First-principles data

Within r2SCAN, Ga in dilute solid solution in WC-type niobium nitride (space group P-6m2, hexagonal) (remark: it replaces Nb; with a chemical potential of -1.63 eV for the replaced atom) is found to have a heat of solution from its element of 2.76 eV.

Within r2SCAN+rVV10, dilute sulfur-site fluorine in EuTlS2 (space group R-3m, rhombohedral) (remark: with a chemical potential of -0.04 eV for the replaced atom) is found to have a heat of solution from its element of -3.64 eV.

Within r2SCAN, Ir in dilute solid solution in Al4HfC4 (space group P-3m1, trigonal) (remark: it replaces C; with a chemical potential of 0.0 eV for the replaced atom) is found to have a heat of solution from its element of 0.86 eV.

Within r2SCAN, Te in dilute solid solution in eta2-AlCu (remark: it replaces Al; with a chemical potential of -0.26 eV for the replaced atom) is found to have a heat of solution from its element of 1.84 eV.

Within r2SCAN, Sn in dilute solid solution in Pd2CaP2 (space group I4/mmm, tetragonal) (remark: it replaces P; with a chemical potential of -0.46 eV for the replaced atom) is found to have a heat of solution from its element of 0.57 eV.

Si in dilute solid solution in Pu2C3-type yttrium sesquicarbide was studied in r2SCAN (remark: it replaces C; with a chemical potential of -0.32 eV for the replaced atom), where its heat of solution from its element equals 0.95 eV.

Within r2SCAN, dilute germanium-site boron in PdScGe (space group P-62m, hexagonal) (remark: with a chemical potential of -1.11 eV for the replaced atom) is found to have a heat of solution from its element of 0.26 eV.

Within r2SCAN, Ru in dilute solid solution in AlTi2C MAX phase (remark: it replaces Al; with a chemical potential of -0.83 eV for the replaced atom) is found to have a heat of solution from its element of 0.39 eV.

Au in dilute solid solution in Pd (palladium) was studied in r2SCAN (remark: it replaces Pd), where its heat of solution from its element equals -0.15 eV, its heat of solution at saturation equals 0.07 eV and its change of volume equals 2.4 Å³ per solute atom.

Mg in dilute solid solution in Pd2SrSb2 (space group P4/nmm, tetragonal) was studied in r2SCAN (remark: it replaces Sb; with a chemical potential of -0.63 eV for the replaced atom), where its heat of solution from its element equals -0.96 eV.

Dilute nitrogen-site oxygen in epsilon-diiron nitride (space group P-31m, trigonal) was studied in r2SCAN (remark: with a chemical potential of -0.26 eV for the replaced atom), where its heat of solution from its element equals -1.61 eV.

Within r2SCAN, Ba in dilute solid solution in InPt5P (space group P4/mmm, tetragonal) (remark: it replaces In; with a chemical potential of -2.02 eV for the replaced atom) is found to have a heat of solution from its element of -0.13 eV.